Calculated properties

Within harmonic transition-state theory on rev-vdW-DF2, Al(C₂H₅)Cl(a) → Al(C₂H₅)(a) + Cl(a) on the Al-terminated (110) face of Al₃Ta (remark: this method missed its lab check on barriers; no saddle was found on the path) is found to have a lg(k_fwd/s⁻¹) at 200 °C of 8.3, a lg(k_fwd/s⁻¹) at 300 °C of 9.3 and a lg(k_fwd/s⁻¹) at 400 °C of 9.9. Within RPBE + Boltzmann transport with electron-phonon scattering, θ-CuGa2 in P4/mmm (remark: the same calculation in r2SCAN missed its lab check on Hall coefficients for a constant mean free path) is found to have a low-field Hall coefficient R0 for H ∥ a at T = 295 K of -0.232 ×10⁻¹⁰ m³/C, a 295 K low-field ordinary Hall coefficient (B along c, electrons negative, holes positive) of -0.249 ×10⁻¹⁰ m³/C, a low-field ordinary Hall constant at 295 K, averaged over field directions (positive if hole-like) of -0.238 ×10⁻¹⁰ m³/C and a phonon-limited μH at 295 K (from directional averages) of 2.7 cm² V⁻¹ s⁻¹. A vacancy of Si next to interstitial H in zinc-blende SiGe in F-43m (an ordered alloy, charge -2, spin 1/2, about Cs symmetry, nucleus: Ge with 3 Si at 2.41 to 2.47 Å and 1 H at 2.69 Å, with the most spin, mean of 2 alike) was studied in r2SCAN on HSE06 geometries (remark: the isotropic part lacks core polarization), where its isotropic hyperfine coupling A_iso of the ⁷³Ge nucleus equals -184 MHz and its uniaxial part (A∥ − A_iso)/2 of the Ge-73 hyperfine tensor equals -8.42 MHz. The reaction Si-CH3 + HF → Si-F + CH4 of one molecule with one Si-CH3 bond in hydrogenated amorphous SiC with 42 atomic percent hydrogen (simulated as Si₄₀C₄₄H₆₀) (single typical site, bond length 1.86 Å, first shell of target Si: 4 C, of leaving C: 3 H and 1 Si, angles to the bond at C: 107°, 113°, 114°) was studied in r2SCAN on r2SCAN+rVV10 geometries (remark: not checked against measurements; the glass is a bond-switching model), where its insertion energy of the intact molecule from the gas phase to a site beside the bond in the empty glass equals 0.05 eV. the Cl⁻ + InF⁺ ion-pair channel of gas-phase InFCl under electron impact was studied in B2GP-PLYP-D3(BJ)//ωB97X-D3(BJ) (remark: not checked against measurements), where its 0 K thermochemical limit for the reaction equals 8.18 eV. Within RPBE on rescaled r2SCAN geometries, an unsupported Ø 1.21 nm nanowire with [2-1-10] axial orientation, made of molybdenum phosphide in P-6m2 (modeled as a periodic Mo₁₃P₁₃ cell of 26 atoms) (remark: functionals differ widely on its moments) is found to have a g(EF), electronic density of states per atom at the Fermi level of 0.904 states/(eV atom). A Mo interstitial in alpha-arsenic triselenide was studied in r2SCAN+rVV10 with HSE06 band edges (remark: a lower state may be missing; such peaks were too low in GaN), where its photoluminescence peak energy for radiative recombination of a conduction-band electron with the defect in charge state +1 equals 0.92 eV. Within LDA, Be-substituted m-phase Hf₀.₅Zr₀.₅O₂ (P21/c) with a Be cation fraction of 3.12% and a compensating O-vacancy fraction of 1.56% (coherent with the (001) plane of the polar phase at +2% biaxial strain, in its own most stable orientation, one SQS supercell (Zr₁₆Hf₁₅BeO₆₃)) (remark: not checked against measurements) is found to have a shortest axis of the pseudocubic unit cell of 5.081 Å, a median of the three pseudocubic lattice parameters of 5.095 Å and a longest pseudocubic lattice parameter of 5.294 Å.